Calculated properties

α-cristobalite SiO2(101) with an F coverage of 4.9 nm⁻², ligand transfer F* + B(CH3)3 → CH3* + BF(CH3)2, which hands CH3 to a top Si atom (originally bonded to 3 O and 1 F), 1.63 nm^2 surface supercell by ωB97M-V//r2SCAN+rVV10 (remark: r2SCAN+rVV10 missed its lab check on barriers) → barrier height measured from the adsorbed state 1.84 eV, ΔE_TS (relative to the separated reactants) 1.51 eV, transition-state energy relative to the adsorbed products 2.13 eV, effective activation energy E_a,eff (largest uphill climb from any state to a later one, desorption included) 1.84 eV
(110)-oriented rutile TiO2 with a bare surface, ligand transfer O* + Htfac → O-H* + tfac* (tfac = trifluoroacetylacetonate), which hands tfac to a top Ti atom (originally bonded to 5 O), 1.15 nm^2 surface supercell by ωB97M-V//r2SCAN+rVV10 (remark: not checked against measurements; sensitive to the slab's thickness; the barrier may be largely the molecule's release from another site) → barrier height measured from the adsorbed state 0.24 eV, ΔE_TS (relative to the separated reactants) -1.35 eV, reverse reaction barrier 0.98 eV, overall barrier (largest rise from any state to a later one) 0.24 eV
unpassivated Cu(100) surface, reaction SiH2Cl2 → SiH2Cl* + Cl* (dissociative adsorption), periodic surface cell, 1.01 nm² by RPBE//r2SCAN+rVV10 (remark: r2SCAN+rVV10 missed its lab check on barriers) → ΔE‡ (from the adsorbed state) 0.26 eV, energy of the transition state above the separated reactants 0.64 eV, E_a,rev 0.72 eV, overall energy barrier (largest rise from any state to a later one) 0.64 eV
hydroxylated Y2O3 (bixbyite) (111), 3.1 bridging OH/nm^2, reaction O-H* + O-Y(C5H5)2* → (O)2Y(C5H5)* + CpH (later ligand exchange; following O-H* + YCp3 → O-Y(C5H5)2* + CpH; the grafted Y is bonded to one O and one OH of the surface), periodic surface cell, 1.94 nm² by r2SCAN+rVV10 (remark: this method missed its lab check on barriers) → activation barrier 1.80 eV, energy barrier of the reverse surface reaction, from adsorbed products 0.12 eV
hydroxylated rutile SnO2(110) with 4.7 on-top OH and 4.7 bridging OH per square nanometre, reaction O-SnBr3* + H2O → O-SnBr2(OH)* + HBr (co-reactant's ligand exchange; following O-H* + SnBr4 → O-SnBr3* + HBr; the grafted Sn is bonded to one O and one OH of the surface), periodic surface cell, 1.29 nm² by HSE06-D3(BJ)//r2SCAN+rVV10 (remark: r2SCAN+rVV10 missed its lab check on barriers; sensitive to the slab's thickness) → ΔE‡ (from the adsorbed state) 1.05 eV, energy of the transition state above the separated reactants 0.37 eV, energy barrier of the reverse surface reaction, from adsorbed products 0.10 eV, maximum uphill energy along the full pathway through desorption, from any state to any later one 1.28 eV
clean Si(100) with a buckled-dimer p(2×2) reconstruction, reaction GaEt3 → GaEt2* + Et* (dissociative adsorption), slab area 1.18 nm² per cell by r2SCAN+rVV10 (remark: this method missed its lab check on barriers; no saddle was found; the barrier from the intact adsorbed state is unknown) → forward barrier relative to the initial state of the path 0.00 eV
otherwise unpassivated GaSb(110) surface, reaction C2H5* + H* → C2H6(g) (recombinative desorption) at two bonded surface atoms (Ga-C2H5 and Sb-H), periodic surface cell, 1.58 nm² by r2SCAN+rVV10 (remark: this method missed its lab check on barriers) → activation barrier 1.26 eV, energy barrier of the reverse surface reaction, from adsorbed products 1.84 eV
monoclinic ZrO2(-111) with a bridging hydroxyl coverage of 4.5 OH/nm², reaction O-H* + ZrBr4 → O-ZrBr3* + HBr (first ligand exchange), periodic surface cell, 1.33 nm² by HSE06-D3(BJ)//r2SCAN+rVV10 (remark: r2SCAN+rVV10 missed its lab check on barriers) → kinetic barrier, largest minimum-to-TS energy rise 0.80 eV, energy of the transition state above the separated reactants -2.88 eV, reverse activation energy from an intermediate 1.05 eV, maximum uphill energy along the full pathway through desorption, from any state to any later one 1.51 eV
hydroxylated m-HfO2(001) (7.6 bridging OH nm⁻²), reaction O-H* + O-SiCl3* → (O)2SiCl2* + HCl (later ligand exchange; following O-H* + SiCl4 → O-SiCl3* + HCl; the grafted Si is bonded to two O and one OH of the surface), slab area 1.06 nm² per cell by HSE06-D3(BJ)//r2SCAN+rVV10 (remark: r2SCAN+rVV10 missed its lab check on barriers; the forward barrier counts from a state in which a bond has already changed) → energy barrier from an intermediate 0.95 eV, reverse activation barrier from an intermediate 0.94 eV, maximum rise in energy from any state to a later one on the full reaction and desorption profile 1.10 eV
β-Si3N4(0001) with 6.0 × 10¹⁴ NH2/cm² and 6.0 × 10¹⁴ NH/cm², etch step (*N)2(*NH)ZrF + HF(g) → (*N)2ZrF2···*NH2 (HF adding across the Zr-N back bond (to *NH); Zr in place of the reacting Si atom; the site also has a dative bond to *NH), supercell cross-section 1.50 nm² by HSE06-D3(BJ)//r2SCAN+rVV10 with a ωB97M-V cluster correction (remark: r2SCAN+rVV10 missed its lab check on barriers) → E_a from the start of the path 0.61 eV, ΔE_TS vs. isolated reactants -0.09 eV, E_a,rev 1.61 eV, overall energy barrier (largest rise from any state to a later one) 0.61 eV
(100) facet of δ-ZnCl2, ligand transfer Cl* + Hacac → acac* + HCl, which hands acac to a top Zn atom (originally bonded to 4 Cl), 1.82 nm^2 surface supercell by rev-vdW-DF2//r2SCAN+rVV10 (remark: r2SCAN+rVV10 missed its lab check on barriers; a lower path may exist) → barrier height measured from the adsorbed state 1.46 eV, ΔE_TS (relative to the separated reactants) 0.83 eV, transition-state energy relative to the adsorbed products 0.25 eV
otherwise H-covered Ge(001)-2×1, reaction PHC(CH3)3* → PH2* + CH2C(CH3)2(g) (β-hydride elimination; the group's β H atom goes to the P atom that bore the alkyl) at the two atoms of one dimer (Ge-PHC(CH3)3 and Ge-H), 2.56 nm² cell by RPBE//r2SCAN+rVV10 (remark: not checked against measurements; a lower path may exist; its electronic state is in doubt) → activation barrier 2.10 eV, energy barrier of the reverse surface reaction, from adsorbed products 1.60 eV
H-terminated diamond(100)-(2×1), one H per dimer atom, etch step (*C)2(*CH)CH + HCl(g) → (*C)2(*CH)CCl + H2(g) (HCl replacing H), supercell cross-section 1.01 nm² by HSE06-D3(BJ)//r2SCAN+rVV10 with a ωB97M-V cluster correction (remark: r2SCAN+rVV10 missed its lab check on barriers) → barrier height ΔE‡ above the adsorbed pre-reaction complex 3.60 eV, ΔE_TS vs. isolated reactants 3.46 eV, backward activation energy E_a,b (adsorbed products as reference) 2.89 eV, largest forward energy span between any two states of the reaction profile, including desorption 3.60 eV
ScF3(100), fivefold site, ligand transfer F* + SiCl3(CH3) → Cl* + SiFCl2(CH3), which hands Cl to a top Sc atom (originally bonded to 5 F), 1.62 nm^2 surface supercell by rev-vdW-DF2//r2SCAN+rVV10 (remark: r2SCAN+rVV10 missed its lab check on barriers; the barrier may be largely the molecule's release from another site) → barrier height measured from the adsorbed state 0.35 eV, ΔE_TS (relative to the separated reactants) -0.30 eV, transition-state energy relative to the adsorbed products 0.39 eV
bare Ni(111), etch step SF6(g) → 3 F (each on 1 Ni) + SF3 (near the surface, with no covalent bond to it), where the SF3 is held as a cation (SF6 breaking its S-F bond), 0.83 nm² cell by r2SCAN+rVV10 (remark: not checked against measurements) → barrier height measured from the adsorbed state 0.35 eV, ΔE_TS (relative to the separated reactants) 0.06 eV, reverse reaction barrier 2.33 eV, overall barrier (largest rise from any state to a later one) 0.35 eV
beta-Ga2O3(010) bearing 2.9 terminal F/nm² and 8.7 bridging F/nm² after fluorination, etch step *GaF3 + *O + HF(g) + H2O(g) → *GaF3-F + *O-H + H2O(g) (HF splitting its H-F bond over GaF3 and O, with H2O as the proton's relay), supercell cross-section 1.37 nm² by rev-vdW-DF2//r2SCAN+rVV10 (remark: not checked against measurements; a barrierless path may exist; a higher saddle may lie on the way; the saddle covers only a later part of the step; the surface is metastable, as it has a lower form) → barrier height ΔE‡ above the adsorbed pre-reaction complex 0.81 eV, ΔE_TS vs. isolated reactants -1.56 eV, largest forward energy span between any two states of the reaction profile, including desorption 1.65 eV